DFT results

δ-TiN
functional: LDA
length of lattice vector a: 4.176 Å
density ρ: 5.642 g/cm³
average nearest-neighbor distance: 2.088 Å
shortest nearest-neighbor distance: 2.088 Å
measured: a = 4.24 Å, density 5.4 g/cm³ (face-centred cubic, 298 K)

rhombohedral ordered Sc0.5In0.5N(11-20) surface in R-3m, No. 166, 8.2 Å film
functional: PBE
surface energy per unit area: 1.98 J/m²

ordered SnPtSe3.5S0.5, nanosheet
functional: SevenNet-l3i5 (machine-learned potential)
mixing energy relative to isostructural SnPtS4 and SnPtSe4 sheets: 2.239 meV/atom

orthorhombic ordered PbZr0.5Ti0.5O3 in Imm2, No. 44, neutral titanium on the zirconium site (Ti_Zr), 40-atom cell, from the pure elements
functional: PBE
formation energy: 0.82 eV

zinc-blende Si0.5Ge0.5, bismuth replacing germanium (Bi_Ge), 1 in 16
functional: PBEsol
remark: doubtful
M_tot per cell: 0.311 Bohr magnetons
highest spin moment of any atom: 0.007 Bohr magnetons

cubic ordered Sr0.5Ca0.5 in Pm-3m, No. 221
functional: r2SCAN
volume: 49.7 Å³ per atom

tetragonal ordered YTiGe0.5Si0.5 in P4mm, No. 99, neutral silicon monovacancy (V_Si), 24-atom cell, from the pure elements
functional: LDA
formation energy: 3.48 eV

tetragonal NbWO4(100) surface in P-42_1m, No. 113, 7.4 Å film
functional: PBEsol
calculated electronic band gap: 0.00 eV

Hf2PdAl3 in R-3m, Au substituting for Pd, 1 in 4
functional: PBEsol
mean density of states in a window of roughly ±0.4 eV centred on E_F: 0.765 states/eV per atom

PtSSe, chlorine replacing sulfur (Cl_S) in a sheet, 1 in 12
functional: PBEsol
remark: doubtful
work function Φ: 5.03 eV

orthorhombic Ta2O5 in Pbam, No. 55, nitrogen replacing oxygen (N_O) (site 1 of 3), 1 in 20
functional: PBEsol
M_tot per cell: 1.005 Bohr magnetons
highest spin moment of any atom: 0.500 Bohr magnetons

orthorhombic tridymite (SiO2) in C222_1, No. 20, (110) surface, 4.4 Å film
functional: PBE
calculated electronic band gap: 5.37 eV
measured: bulk SiO2 (phase not stated): band gap 9.0 eV (300 K)

monoclinic ordered Ba0.5Sr0.5SnO2 in P2_1, No. 4
functional: SevenNet-l3i5+D3(BJ) (machine-learned potential)
polycrystalline shear modulus in the Voigt-Reuss-Hill approximation: 21.35 GPa
E_VRH: 55.18 GPa
highest Gamma-point phonon wavenumber of the calculated cell: 467.8 cm-1
E_mix (ref. BaSnO2 and SrSnO2, both P21/c): 12.98 meV/atom
Poisson's ratio (Hill): 0.292
polycrystalline longitudinal sound velocity: 3.524 km/s

hexagonal TlBi2 in P6/mmm, No. 191, neutral bismuth on the thallium site (Bi_Tl), 36-atom cell
functional: rSCAN
mean density of states in a window of roughly ±0.4 eV centred on E_F: 0.463 states/eV per atom

BiSbSe2Te, phosphorus replacing tellurium (P_Te) in a sheet, 1 in 7
functional: r2SCAN+D3(BJ)-ATM
work function Φ: 5.76 eV

triclinic In2Al5AsSb6 in P1, No. 1
functional: PBEsol
calculated largest E_g near the Fermi energy: 0.577 eV
calculated E_LUMO − E_HOMO: 0.577 eV

WMoS2Te2 in P-6m2, neutral S-on-W antisite, 24-atom cell, from the pure elements
functional: PBE
remark: doubtful: it includes the strain energy of another functional's geometry
formation energy: 4.71 eV

monoclinic LiGaCl4 in C2/m, No. 12, nanosheet, 2 layers
functional: HSE06@PBE
calculated electronic band gap: 4.62 eV

orthorhombic ordered In0.2Ga0.8As(100) surface in Imm2, No. 44, 8.3 Å film
functional: PBE
E_vac − E_VBM: 4.97 eV

hexagonal ordered Hf0.25Zr0.75NbN2 in P-6m2, No. 187
functional: PBE
remark: doubtful: it includes the strain energy of another functional's geometry
E_mix (ref. HfNbN2 and ZrNbN2, both P-6m2): 0.413 meV/atom

Si5C4Ge in Cm, B substituting for Si (site 3 of 5), 1 in 15
functional: PET-OMat-S (machine-learned potential)
substitutional energy: 0.22 eV

hexagonal MoSeTe in P-6m2, No. 187, under -2.4% of biaxial strain in the (0001) plane
functional: rev-vdW-DF2
length of lattice vector a: 3.334 Å
unit cell dimension c: 13.71 Å

trigonal ordered PtSe0.25S1.75 in P3m1, No. 156
functional: PBE+D3(BJ)
remark: doubtful: it relaxed to a cell whose proportions differ from the given one's by over 8%
polycrystalline shear modulus in the Voigt-Reuss-Hill approximation: 47.31 GPa
E_VRH: 113.2 GPa
C11: 222.7 GPa
C12: 65.61 GPa
C13: 33.57 GPa
C33: 41.14 GPa

tetragonal Ba2SrPbHf4O12 in I4/mmm, No. 139
functional: r2SCAN
density ρ: 8.645 g/cm³
average nearest-neighbor distance: 2.233 Å
length of lattice vector a: 5.853 Å
unit cell dimension c: 16.55 Å
average distance between Sr and its 12 nearest neighbours: 2.904 Å
average distance between Pb and its 12 nearest neighbours: 2.917 Å